Computed values

Nd3 O7 Ru1 [Amm2] was studied in r²SCAN, where its distance to the next valence band of its spin equals 0.01 eV.
Au5Al2 [C2/c] was studied in r²SCAN, where its interband ε2 (3 eV) equals 8.1 and its interband ε2 (5 eV) equals 4.6.
Within r2SCAN+rVV10, C9H17NO4 [P21] is found to have an electrons per atom (filled shells, N 2p) of 3.4 and a band centre from the valence band top (filled shells, N 2p) of -4.00 eV.
Within r2SCAN+rVV10, Sb1 Y1 Zr1 [I4/mmm] is found to have an electrons per atom (filled shells, Y 4d) of 2.2, a band centre from the Fermi level (filled shells, Y 4d) of -1.93 eV, an electrons per atom (filled shells, Zr 4d) of 3.2, a band centre from the Fermi level (filled shells, Zr 4d) of -1.48 eV, an electrons per atom (filled shells, Sb 5s) of 1.4 and a band centre from the Fermi level (filled shells, Sb 5s) of -10.00 eV.
Within r²SCAN, Ba2MgGa7 [P-4m2] is found to have a volume of 23 Å³ per atom.
Within r²SCAN, Co1 Rh1 Si1 Ti1 [F-43m] is found to have an electrons per atom (filled shells, Si 3p) of 3.2 and a band centre from the Fermi level (filled shells, Si 3p) of -4.75 eV.
Within r²SCAN, Fe1 La2 Ru1 Si4 [Amm2] is found to have a log moment slope with log volume of 1.56 and a hydrostatic bulk modulus of 109 GPa.
O6 Sc1 Sn1 Ta1 [P4_2nm] was studied in r²SCAN, where its electron effective mass equals 1.00 electron masses.